Computed values

[PBE0-D3(BJ)//ωB97X-D3(BJ)] the gas-phase dissociative electron attachment e⁻ + MoBr2 → MoBr⁻ + Br (remark: not checked against measurements): thermochemical reaction threshold ΔE(0 K) = 2.02 eV
[ωB97M-V//ωB97X-D3(BJ)] gas-phase dissociative electron attachment e⁻ + GeMeCl2 → GeMeCl + Cl⁻ (remark: not checked against measurements): thermochemical reaction threshold ΔE(0 K) = -1.02 eV
[B2GP-PLYP-D3(BJ)//ωB97X-D3(BJ)] the gas-phase dissociative electron attachment e⁻ + SiMe2(SiMe3) → SiMe2 + SiMe3⁻ (remark: not checked against measurements): thermochemical reaction threshold ΔE(0 K) = 1.64 eV
[ωB97M-V//ωB97X-D3(BJ)] gas-phase ion-pair formation e⁻ + Ti(OtBu)2 → Ti(OtBu)⁺ (rearranged) + OtBu⁻ + e⁻ (remark: not checked against measurements): thermochemical reaction threshold ΔE(0 K) = 9.22 eV